First-principles data

We ran PBEsol on tetragonal Fe3MnPtNi(110) in P4mm, #99 (5.4 Å thick film) and found that its average DOS within approximately ±0.2 eV of the Fermi level is 1.182 states/eV per atom, its spin polarization P close to the Fermi level is -47.10 % and its largest atomic spin magnetic moment is 3.671 Bohr magnetons.